Task: estimate the DFT (PBEsol) result for NbWSi4 (C2/m, no. 12).
Answer: density of states within about 0.2 eV of the Fermi energy 0.265 states/eV per atom

Task: estimate the PBE+D3(BJ) result for VNBr (P-3m1, no. 164) (on the lattice of TaNBr).
Answer: total magnetic moment per atom 0.32 μB per atom

Task: estimate the revPBE result for Ni3Pt (Pm-3m, no. 221) (on the lattice of Ni3Fe).
Answer: density of states within about 0.2 eV of the Fermi energy 1.520 states/eV per atom, spin polarisation near the Fermi level -68.16 % and largest local spin magnetic moment μ_spin 0.715 Bohr magnetons

Q: What does DFT (PBE) give for PbSiC2 (P3m1, no. 156) (-0.5% biaxial strain in the (10-10) plane) (remark: without LO-TO splitting)?
A: The highest phonon wavenumber at q = 0 (without LO–TO splitting) is 787 1/cm.

Q: What does MACE-MPA-0 (machine-learned potential) give for BaCaOS (Cmcm)?
A: The cell volume per atom is 23.8 A^3/atom.

Task: estimate the MS2 result for Pt2Mo-type VNi2 (Immm, no. 71) (-0.5% biaxial strain in the (100) plane) (remark: doubtful: the average over energy may be far from the value at the Fermi level itself, and can even change the other way).
Answer: density of states within about 0.2 eV of the Fermi energy 0.848 states/eV per atom

Task: estimate the DFT (PBE) result for cubic perovskite barium titanate.
Answer: unit-cell parameter a 4.033 Å, density 5.902 g/cm³, average nearest-neighbor distance ⟨dNN⟩ 2.184 Å, distance from oxygen to the closest atom in its first coordination shell 2.017 Å and longest O bond length in the first coordination shell 2.017 Å
Experimentally, it has a = 4.01 Å (cubic perovskite, just above 120 C) and a density of 6 g/cm³ (cubic perovskite).

Q: What does DFT (PBEsol) give for a sheet of MnGaAlTe4?
A: The density of states within about 0.2 eV of the Fermi energy is 0.296 states/eV per atom, the spin polarisation near the Fermi level is 28.44 % and the largest local spin magnetic moment μ_spin is 3.931 Bohr magnetons.

Q: What does r2SCAN0 give for nickel stannate (R-3, no. 148)?
A: The total magnetic moment per atom is 0.00 μB per atom.

Task: estimate the revPBE result for Fe3Co2Ni (Cmmm, no. 65) (remark: doubtful: it includes the strain energy of another functional's geometry).
Answer: formation energy from the elements -0.05 eV atom⁻¹

Q: What does LAK give for a sheet of GeSb2Se2Te2 (remark: doubtful: the k-points may have missed a band edge, or a crossing of bands)?
A: The E_vac − E_CBM is 4.83 eV.

Q: What does DFT (PBEsol) give for VInAs (C2, no. 5)?
A: The cell volume per atom is 17.6 A^3/atom.